{"formula": "AsBa₂SbZn", "sg": "P2₁/m", "case": "(010) slab, 11.5 Å film", "xc": "PBEsol", "ionisation energy [eV]": 3.63}
{"formula": "BaIrNiZn", "sg": "R3m", "case": "(112̄0) slab, 8.5 Å film", "xc": "MACE-MPA-0 (machine-learned potential)", "surface energy σ [J m⁻²]": 0.98}
{"formula": "Sr2ZnPAs", "sg": "P21/m", "case": "(100) surface, 7.0 Å film", "xc": "HISS", "ionisation energy [eV]": 3.67}
{"formula": "beta-LFP", "case": "chromium substitutional on iron (Cr_Fe), 1 in 4", "xc": "PBEsol", "remark": "doubtful: the moment doesn't fit the electron count, so bands are partly filled on this k-mesh", "total spin moment per cell [μ_B]": 15.29, "maximum local spin moment [μ_B]": 3.417}
{"formula": "In₂NTi₂", "sg": "R3̄m", "case": "(112̄0) slab, 6.2 Å film", "xc": "AM05", "DOS within ~0.2 eV of EF [states/eV per atom]": 0.638}
{"formula": "KNaS", "sg": "P4/nmm", "case": "neutral K vacancy, 24-atom cell", "xc": "PBEsol", "total spin moment per cell [μ_B]": 1, "maximum local spin moment [μ_B]": 0.121}
{"formula": "Ag₂NbPd₅", "sg": "I4/mmm", "case": "platinum substitutional on palladium (Pt_Pd) (next to 4 Ag, 2 Nb and 6 Pd), 1 in 20", "xc": "HSE06", "remark": "doubtful: it includes the strain energy of another functional's geometry", "substitution energy E_sub [eV]": -0.17}
{"formula": "Al₃Au₂Hf₃Ir", "sg": "P6̄2m", "case": "(101̄0) slab, 17.3 Å film", "xc": "HSE06", "calculated energy band gap [eV]": 0.00}
{"formula": "O₈SiSn₆", "sg": "F4̄3m", "xc": "PBEsol", "Hill shear modulus [GPa]": 21.33, "Hill-averaged Young's modulus [GPa]": 54.89, "C11 [GPa]": 61.71, "C12 [GPa]": 33.42}
{"formula": "MoAs2", "sg": "Cmc21", "case": "neutral As vacancy (5-fold site), 36-atom cell, As-rich", "xc": "LDA", "remark": "doubtful: it includes the strain energy of another functional's geometry", "ΔEf [eV]": 3.32}
{"formula": "Sn₃O₄ (tritin tetroxide)", "sg": "P2₁/c", "case": "thallium substitutional on tin (Tl_Sn) (3-fold site), 1 in 12", "xc": "r2SCAN+rVV10", "lattice parameter along the a axis [angstrom]": 7.953, "b-axis length [angstrom]": 4.798, "lattice constant c [angstrom]": 5.819, "⟨d⟩ from the doped site to its 3 NNs [angstrom]": 2.327, "change in average atomic volume [%]": -2.038}
{"formula": "AgAsIn₂Se₂", "sg": "I4̄m2", "xc": "PET-OMAD-S (machine-learned potential)", "remark": "without LO-TO splitting", "maximum zone-center phonon frequency (no LO-TO splitting) [cm^-1]": 215}
{"formula": "MgNiSc₂", "sg": "P4/mmm", "case": "zinc substitutional on magnesium (Zn_Mg), 1 in 8", "xc": "HSE06", "substitution energy E_sub [eV]": -0.24}
{"formula": "Pd3As2", "sg": "Ibam", "xc": "PET-MAD-S 1.6 (machine-learned potential)", "heat of formation [eV atom⁻¹]": -0.37}
{"formula": "langasite-type Ba₃Fe₃O₁₄Si₂Ta", "case": "neutral vacancy on the silicon sublattice (V_Si), 46-atom cell, from the pure elements", "xc": "BEEF-vdW", "remark": "not the ground state; doubtful: it includes the strain energy of another functional's geometry", "ΔEf [eV]": 10.31}
{"formula": "IrGe4", "sg": "P3121", "case": "Sn substituting for Ir, 1 in 6", "xc": "SevenNet-0 (machine-learned potential)", "substitution energy E_sub [eV]": 2.24}
{"formula": "PRhTa", "sg": "Pnma", "case": "(001) slab, 14.3 Å film", "measured": "bulk PRhTa (C37 (Co2Si type), Pnma): band gap 0 eV (a metal, no gap)", "xc": "HISS", "calculated energy band gap [eV]": 0.00}
{"formula": "CF₂Ti₂", "case": "neutral vacancy on the fluorine sublattice (V_F) in a sheet, 45-atom cell", "xc": "LDA", "DOS within ~0.4 eV of EF [states/eV per atom]": 0.368}
{"formula": "Sr3CaIrO6", "sg": "R-3c", "case": "P substituting for O, 1 in 24", "xc": "PBEsol", "remark": "doubtful: the moment doesn't fit the electron count, so bands are partly filled on this k-mesh", "calculated width of the largest electronic gap close to EF [eV]": 1.966, "calculated occupied-unoccupied gap [eV]": 0.000}
{"formula": "ilmenite-type zinc metatitanate", "case": "silver substitutional on zinc (Ag_Zn), 1 in 8", "xc": "PBEsol", "substitution energy E_sub [eV]": 3.71}
{"formula": "Pb₂SSnTe₂", "sg": "P3m1", "case": "(112̄0) slab, 11.0 Å film", "xc": "HISS", "ionisation energy [eV]": 5.00}
{"formula": "Cl₂FRb", "sg": "Cm", "xc": "HSE06", "volume [Å³ per atom]": 32.9}
{"formula": "AgO₂Sr", "sg": "P4/mmm", "case": "nitrogen substitutional on oxygen (N_O), 1 in 16", "xc": "PBEsol", "lattice parameter along the a axis [angstrom]": 4.164, "lattice constant c [angstrom]": 3.355, "⟨d⟩ from the doped site to its 2 NNs [angstrom]": 2.032, "change in average atomic volume [%]": 0.232}
{"formula": "Sr3Bi2Se6", "sg": "R-3m", "case": "neutral Se vacancy (next to 3 Bi and 3 Sr), 33-atom cell", "xc": "r2SCAN+D3(BJ)", "calculated width of the largest electronic gap close to EF [eV]": 0.767, "calculated occupied-unoccupied gap [eV]": 0.767}